Simulation summary

Formula; Symmetry; Case; Method; Lowest optical phonon at the zone centre (negative if imaginary) [cm⁻¹]
RhKCs₂H₆; Fm3̄m, No. 225; -; MACE-MPA-0 (machine-learned potential); 69.37
Hg₂Mg₂Se₃Te; R3m, No. 160; lattice fixed to that of Cd₂Hg₂Se₃Te; GGA-PBEsol; 19.44
HfBaAs₂O₈; C2/m, No. 12; -; MACE-MPA-0 (machine-learned potential); 11.07
LuRh2PtB; P4/mmm; -; GGA-PBEsol; 87.16
Al₂ZnTi₃; Cmmm, No. 65; -; PET-OMAD-S (machine-learned potential); 152.6
CrZnF₆; R3̄, No. 148; -; PET-OMat-S (machine-learned potential); 101.8
Te3SeO8; C2; at 2 GPa; HSE; 38.60
Al₄InN₂P₃; R3m, No. 160; -; r²SCAN; 60.79